Computed values

According to a model fitted to full electron-phonon transport (PBEsol, on bands fitted to HSE06's), MoS2 (P63/mmc) (carriers: holes) has a maximum p-type power factor (direction-averaged, from a model fitted to full matrix elements) of 35 μW/(cm K²).